DFT results

With derived from AMSET without the carriers' screening of phonons (r2SCAN's bands fitted to HSE06's, with spin-orbit coupling), and from the phonons' Boltzmann equation (r2SCAN), we obtain for the potassium thallium indium sulfide KTl6In7S14 (R-3, rhombohedral) (temperature: 600, bands: hse06, carriers: electrons, doping: 19) a figure of merit zT at 600 K and optimal electron doping, with κl scaled from its 300 K value of 1.03.
Calculations on the magnesium tin antimonide MgSnSb2 (I-42d, tetragonal) (temperature: 300) with derived from AMSET without the carriers' screening of phonons (r2SCAN's bands fitted to HSE06's, with spin-orbit coupling), and from the phonons' Boltzmann equation (r2SCAN+rVV10) yield a figure of merit zT at 600 K and optimal electron doping, with κl scaled from its 300 K value of 0.38.
Calculations on half-Heusler titanium nickel tin with derived from AMSET without the carriers' screening of phonons (r2SCAN's bands fitted to HSE06's, with spin-orbit coupling), and from the phonons' Boltzmann equation (r2SCAN) yield a figure of merit zT at 600 K and optimal electron doping, with κl scaled from its 300 K value of 0.39.
Calculations on the lithium mercury tin telluride Li2HgSnTe4 (I-42m, tetragonal) (temperature: 300) with derived from AMSET without the carriers' screening of phonons (r2SCAN's bands fitted to HSE06's, with spin-orbit coupling), and from the phonons' Boltzmann equation (r2SCAN+rVV10) yield a figure of merit zT at 600 K and optimal electron doping, with κl scaled from its 300 K value of 0.73.
Calculations on the barium cadmium antimonide BaCd2Sb2 (Pnma, orthorhombic) (temperature: 300) with derived from AMSET without the carriers' screening of phonons (r2SCAN's bands fitted to HSE06's, with spin-orbit coupling), and from the phonons' Boltzmann equation (r2SCAN+rVV10) yield a figure of merit zT at 600 K and optimal electron doping, with κl scaled from its 300 K value of 1.39.
Calculations on SrPt4As6 (R-3) (temperature: 300) with derived from AMSET without the carriers' screening of phonons (r2SCAN's bands fitted to HSE06's, with spin-orbit coupling), and from the phonons' Boltzmann equation (r2SCAN) yield a figure of merit zT at 600 K and optimal electron doping, with κl scaled from its 300 K value of 0.56.
Calculations on MgSb2Te2Se2 (R-3m, rhombohedral) (temperature: 300) with derived from AMSET without the carriers' screening of phonons (r2SCAN's bands fitted to HSE06's, with spin-orbit coupling), and from the phonons' Boltzmann equation (r2SCAN+rVV10) yield a figure of merit zT at 600 K and optimal electron doping, with κl scaled from its 300 K value of 0.45.
Calculations on CaPb4Se5 (I4/m) (temperature: 600, bands: hse06, carriers: electrons, doping: 19) with derived from AMSET without the carriers' screening of phonons (r2SCAN's bands fitted to HSE06's, with spin-orbit coupling), and from the phonons' Boltzmann equation (r2SCAN+rVV10) yield a figure of merit zT at 600 K and optimal electron doping, with κl scaled from its 300 K value of 0.72.
Calculations on Ge2Te3 (P1, triclinic) with derived from AMSET without the carriers' screening of phonons (r2SCAN's bands fitted to HSE06's, with spin-orbit coupling), and from the phonons' Boltzmann equation (r2SCAN+rVV10) yield a figure of merit zT at 600 K and optimal electron doping, with κl scaled from its 300 K value of 1.21.
Calculations on Zn2GeTe4 (I-4, tetragonal) (temperature: 300) with derived from AMSET without the carriers' screening of phonons (r2SCAN's bands fitted to HSE06's, with spin-orbit coupling), and from the phonons' Boltzmann equation (r2SCAN+rVV10) yield a figure of merit zT at 600 K and optimal electron doping, with κl scaled from its 300 K value of 0.37.